* Ca2GeN2 (Cmce): hybrid DFT (HSE06) calculated band gap 0.00 eV
* Ba₅Re₃O₁₅F (P6₃cm): hybrid DFT (HSE06) calculated band gap 4.07 eV
* K₂(BF₄)F₂ (Cm): DFT (r2SCAN) calculated band gap 2.67 eV
* Sr₂Ag₂Zn₁₅ (R3̄m): DFT (r2SCAN) calculated band gap 0.00 eV
* MoNi₁₄Cu (P4/mmm): DFT (r2SCAN) calculated band gap 0.00 eV
* LaSiAs₃ (Pbca): hybrid DFT (HSE06) calculated band gap 0.00 eV
* K₂MnPO₃F₄ (P2₁/c): hybrid DFT (HSE06) calculated band gap 3.74 eV
* SrCaSe2 (P4/nmm): hybrid DFT (HSE06) calculated band gap 2.99 eV
* Ca2Hf7O16 (R-3): hybrid DFT (HSE06) calculated band gap 5.97 eV
* K₃VS₄ (Pnma): hybrid DFT (HSE06) calculated band gap 2.60 eV
* AgZnNi₂F₈ (C2/m): hybrid DFT (HSE06) calculated band gap 2.31 eV
* Li₃SmHo₂S₆ (C2/m): hybrid DFT (HSE06) (remark: 4f levels left out) calculated band gap 2.81 eV
* Sr6CuRu2O12 (C2/m): r2SCAN+U calculated band gap 1.51 eV
* Sr5V2N6 (C2/c): hybrid DFT (HSE06) calculated band gap 1.20 eV
* Ba₃SrMo₂O₉ (P3̄m1): hybrid DFT (HSE06) calculated band gap 1.03 eV
* BaSb(PO4)2 (P-3): hybrid DFT (HSE06) calculated band gap 1.22 eV
* Ca₆AuSb₂ (P6̄2m): r2SCAN+rVV10 calculated band gap 0.00 eV
* Mn₂ZrS₄ (P4₁22): hybrid DFT (HSE06) calculated band gap 1.18 eV
* RbKCl₂F₈ (I4̄): hybrid DFT (HSE06) calculated band gap 5.36 eV
* RbNa₄Ag₃F₁₂ (Im3̄): hybrid DFT (HSE06) calculated band gap 0.00 eV
* Cs₂NpI₅Br (I4mm): hybrid DFT (HSE06) calculated band gap 2.19 eV
* Ba₃MnNb₂O₉ (P3̄m1): hybrid DFT (HSE06) calculated band gap 2.85 eV
* Sr₃Co₃N₅ (P1̄): hybrid DFT (HSE06) calculated band gap 1.44 eV
* TaVI₆ (P3̄1m): hybrid DFT (HSE06) calculated band gap 0.77 eV